At the hybrid DFT (HSE06) level, Rh (Fm-3m) (+2% biaxial strain in the (110) plane, other dimensions held) shows a calculated Eg of 0.00 eV. Experimentally, unstrained Rh (Fm-3m) has a band gap of 0 eV (a metal, no gap).